At the r2SCAN+rVV10 level, InAl2As3 in Cc shows an incompressibility of 71 GPa.
At the r²SCAN level, Ca3Rh2Pt2Ge4 in Immm shows a small-sphere absorption in water over the 400–700 nm range of 21 μm²/μm³ and a small-sphere absorption in water over the 700–1350 nm range of 5.8 μm²/μm³.
At the r²SCAN level, Fe₂Ni₅Cu in I4/mmm, tetragonal shows a Fe 3d orbital occupancy per atom of 6.6, a band center ε_3d − E_F of occupied Fe states of -3.77 eV, a Ni 3d orbital occupancy per atom of 8.8, a band center ε_3d − E_F of occupied Ni states of -2.37 eV, a Cu 3d orbital occupancy per atom of 9.7 and a band center ε_3d − E_F of occupied Cu states of -3.40 eV.
According to r²SCAN, Hf₄In₃ in P6/mmm, hexagonal has an ω_p of 3.53 eV, a √⟨v_F²⟩ of 6.10 ×10⁵ m/s, a figure of merit ρ_0λ of 25.2 ×10⁻¹⁶ Ω m², a minimum plasma frequency of 2.57 eV, a Drude plasma energy (maximum over directions) of 4.93 eV and a ρλ product along the best axis of 13.0 ×10⁻¹⁶ Ω m².